| formula | space group | system | expt. | method | remark | result |
|---|---|---|---|---|---|---|
| CsCl-type LuMg | - | - | - | DFT (r2SCAN) | - | G 30 GPa; Young's modulus (Y) 74 GPa |
| rhombohedral Li$_2$CdRe$_2$N$_6$ | No. 146 | - | - | DFT-PBE | - | cell volume per atom 11.7 Å³/atom |
| orthorhombic Tl$_4$HgTe$_2$Se | No. 45 | - | - | hybrid DFT (HSE06) | - | calculated minimum direct band gap 0.54 eV |
| TlMoF4 | C2 | - | - | DFT (r2SCAN) | - | mass density 5.83 g/cm^3; ΔE vs. competing phases 40 meV per atom; cohesive energy 4.23 eV per atom |
| KCr3Se3S2 | C2/m | - | - | DFT-PBE | - | largest atom-resolved magnetic moment 2.80 μB; magnetisation μ$_{0M}$ 0.00 T; energy of the lowest non-ferromagnetic order relative to the ferromagnetic state -52 meV per magnetic atom |
| monoclinic YHfNbO$_6$ | No. 7 | - | - | hybrid DFT (HSE06) | - | calculated band gap 4.96 eV |
| cubic Ca$_2$RuH$_6$ | No. 225 | - | density 3.32 g/cm³ (fluorite-type metal lattice) | DFT-PBE | - | mass density 3.31 g/cm^3; ΔE vs. competing phases -230 meV per atom; cohesive energy 3.29 eV per atom |
| SrCrSb | P4/nmm | transition: Néel | - | r2SCAN fit to orders, Monte Carlo | - | antiferromagnetic ordering temperature T_N by total-energy mapping 663 K |
| rhombohedral EuH$_2$S$_2$ | No. 166 | - | - | r2SCAN+rVV10 | - | largest atom-resolved magnetic moment 6.88 μB; magnetisation μ$_{0M}$ 0.89 T; energy of the lowest non-ferromagnetic order relative to the ferromagnetic state 3 meV per magnetic atom |
| tetragonal Ba$_2$HgCdO$_4$ | No. 123 | - | - | DFT (r2SCAN) | - | cell volume per atom 20.7 Å³/atom |
| monoclinic Cs$_3$NiO$_3$ | No. 12 | - | - | DFT (r2SCAN) | the magnetic order is undecided | net magnetic moment μ 0.00 μB per atom |
| cubic Ba$_4$Cu$_3$SnO$_9$ | No. 223 | - | - | DFT (r2SCAN) | - | max. AM spin splitting 0.27 eV; mean altermagnetic spin-splitting energy ⟨ΔE⟩ 0.021 eV; stabilization energy of the best altermagnetic state over the best non-altermagnetic state 27.4 meV per magnetic atom |
| orthorhombic Cs$_2$LiAuS$_2$ | No. 66 | - | - | r2SCAN+rVV10 | - | E$_{form}$ -1.15 eV per atom |
| orthorhombic TaVF$_7$ | No. 63 | - | - | r2SCAN+U | - | E$_{form}$ -3.26 eV per atom |
| SrAgP | P-6m2 | - | - | DFT (r2SCAN) | - | mass density 5.31 g/cm^3; cohesive energy 3.53 eV per atom; DOS at E$_F$ 0.099 per eV per atom |
| trigonal KBe$_2$F$_5$ | No. 157 | - | - | hybrid DFT (HSE06) | - | calculated band gap 9.13 eV |
| orthorhombic thallium iodide | - | - | density 7.09 g/cm³ (yellow), cohesive energy 425 kJ/mol (heats of formation) | r2SCAN+rVV10 | - | mass density 7.20 g/cm^3; ΔE vs. competing phases -326 meV per atom; cohesive energy 2.63 eV per atom |
| cubic FePBr$_8$ | No. 216 | - | - | DFT-PBE | - | largest atom-resolved magnetic moment 3.62 μB; magnetisation μ$_{0M}$ 0.00 T; energy of the lowest non-ferromagnetic order relative to the ferromagnetic state -4 meV per magnetic atom |
| trigonal MnThI$_6$ | No. 163 | - | - | r2SCAN+U+rVV10 | the magnetic order is undecided | largest atom-resolved magnetic moment 4.63 μB; magnetisation μ$_{0M}$ 0.00 T; energy of the lowest non-ferromagnetic order relative to the ferromagnetic state 0.0 meV per magnetic atom |
| tetragonal NiCuBeSi | No. 129 | - | - | DFT (r2SCAN) | - | cell volume per atom 10.3 Å³/atom |
| orthorhombic MgCoSi | No. 62 | - | - | DFT (r2SCAN) | - | calculated band gap 0.00 eV |
| tetragonal lithium lanthanum orthosilicate (LiLaSiO$_4$) | No. 82 | - | - | DFT (r2SCAN) | - | E$_{form}$ -3.19 eV per atom |
| monoclinic MnPd$_2$F$_7$ | No. 4 | - | - | r2SCAN+U | - | mass density 5.07 g/cm^3 |
| monoclinic NaBi$_3$O$_6$ | No. 12 | - | - | rev-vdW-DF2 | - | E$_{form}$ -1.13 eV per atom |